Computed values

When barium tin antimonide (Ba$_2$Sn$_3$Sb) (Fmmm, #69) is calculated with r2SCAN meta-GGA, the avg. Im ε$_{inter}$ for λ from 800 to 2500 nm is 26.

When GdBiOSe$_2$ (P4/nmm, #129) is calculated with r2SCAN+rVV10, the average spin moment per Gd atom including induced moments is 7 μ_B.

We ran r2SCAN meta-GGA on intermetallic Hf$_2$MoSn (P4/mmm, #123) and found that its single-crystal elastic constant C11 is 204 GPa, its single-crystal elastic constant C12 is 129 GPa, its single-crystal elastic constant C13 is 106 GPa, its single-crystal elastic constant C33 is 213 GPa, its single-crystal elastic constant C44 is 75.4 GPa and its single-crystal elastic constant C66 is 65.7 GPa.

When Y$_2$O$_2$Se (P-3m1, #164) is calculated with r2SCAN meta-GGA, the shear modulus μ is 67.5 GPa, the Young's modulus (Y) is 170 GPa, the Poisson's ratio is 0.26, the density is 5.54 g/cm3, the bulk modulus under hydrostatic loading is 118 GPa and the universal anisotropy index A^U is 0.10.